First-principles data

Within DFT-r2SCAN, CuMg3Sr [P2_1/m, #11] is found to have a small-sphere absorption in water over the 400–700 nm range of 21 μm²/μm³ and a small-sphere absorption in water over the 700–1350 nm range of 3.6 μm²/μm³.
Within DFT-r2SCAN, Al2Ca3Ge3 [Cmcm, #63] is found to have a small-sphere absorption in water over the 400–700 nm range of 9.1 μm²/μm³ and a small-sphere absorption in water over the 700–1350 nm range of 4.2 μm²/μm³.
Within DFT-r2SCAN, ZnCo2Ta2 [P4/mbm, #127] is found to have a small-sphere absorption in water over the 400–700 nm range of 9.2 μm²/μm³ and a small-sphere absorption in water over the 700–1350 nm range of 4.4 μm²/μm³.
La2Pd4Al3Sn [P-4m2] was studied in DFT-r2SCAN, where its small-sphere absorption in water over the 400–700 nm range equals 30 μm²/μm³ and its small-sphere absorption in water over the 700–1350 nm range equals 5.1 μm²/μm³.
TiV3B4 [Pmm2] was studied in DFT-r2SCAN, where its small-sphere absorption in water over the 400–700 nm range equals 12 μm²/μm³ and its small-sphere absorption in water over the 700–1350 nm range equals 4.8 μm²/μm³.
Cu2ScSi2 [I4/mmm, #139] was studied in DFT-r2SCAN, where its small-sphere absorption in water over the 400–700 nm range equals 15 μm²/μm³ and its small-sphere absorption in water over the 700–1350 nm range equals 6.0 μm²/μm³.
Within DFT-r2SCAN, Y4NiAl [P21/m] is found to have a small-sphere absorption in water over the 400–700 nm range of 19 μm²/μm³ and a small-sphere absorption in water over the 700–1350 nm range of 6.0 μm²/μm³.
Within r²SCAN+rVV10, La8As4Se3S [R-3m] is found to have a small-sphere absorption in water over the 400–700 nm range of 9.1 μm²/μm³ and a small-sphere absorption in water over the 700–1350 nm range of 23 μm²/μm³.